Computed values

According to r2SCAN+U, Cd2VO3(PO4) (P21/m) has a compression modulus of 105 GPa.
According to r2SCAN+rVV10, NaAuF4 (I4/mcm) has a compression modulus of 45 GPa.
At the r2SCAN+rVV10 level, Tl2SnSb2Te6 (No. 147) shows a compression modulus of 26 GPa.
At the r2SCAN level, yttrium vanadium beryllium boride (Y3VBe2B12) (No. 55) shows a compression modulus of 189 GPa.
According to r2SCAN, rhombohedral RbGeBr3 has a compression modulus of 9 GPa.
At the PBE level, holmium cobalt germanide (HoCo2Ge2) (No. 139) shows a compression modulus of 132 GPa.
At the r2SCAN level, scandium hafnium gallium antimonide (ScHf4Ga4Sb) (No. 59) shows a compression modulus of 108 GPa.
At the PBE level, niobium manganese phosphide (NbMnP) (No. 62) (nonmagnetic calculation) shows a compression modulus of 245 GPa.
According to r2SCAN+rVV10, thallium silver tantalum sulfide (Tl2AgTaS4) (No. 8) has a compression modulus of 23 GPa.
According to r2SCAN, palladium phosphide (PdP3) (No. 204) has a compression modulus of 115 GPa.
According to PBE, LiBF4 (No. 152) has a compression modulus of 8 GPa.
At the r2SCAN+U level, NiMnCr2O6 (R3) shows a compression modulus of 224 GPa.